Computed values

Q: What does r²SCAN give for D-type Er<sub>2</sub>S<sub>3</sub> (remark: 4f levels left out)?
A: The energy above the convex hull is 11 meV atom⁻¹ and the volumetric mass density is 6.20 g/cc.
In the lab, it shows a density of 6.07 g/cm³ (monoclinic, 298 K).

Task: estimate the r2SCAN+rVV10 result for CdSb<sub>2</sub>Se<sub>4</sub> (C2/m, no. 12).
Answer: band center ε_4p − E<sub>VBM</sub> of occupied Se states -2.77 eV

Q: What does r²SCAN give for Sr2Pt4InGa3 (P-4m2)?
A: The modulus of the indium nuclear quadrupole coupling e²Qq/h is 43.4 MHz and the max. NQR freq. (In) is 7.24 MHz.

Q: What does r²SCAN give for sodium lithium platinum oxide (Na<sub>2</sub>LiPt<sub>2</sub>O<sub>6</sub>) (C2/m, no. 12)?
A: The Pt local moment is 0.16 μ_B.